Compound; Symmetry; Method; Result
calcium-decorated Σ5(310) boundary of gold; -; PBE; "boundary energy -0.266 J/m²; work of separation 1.76 J/m²; segregation energy of the least bound solute -1.15 eV; boundary expansion 1.17 Å"
Sc2Ir3Ge; P63/mmc; DFT (r2SCAN); formation energy -0.9 eV/atom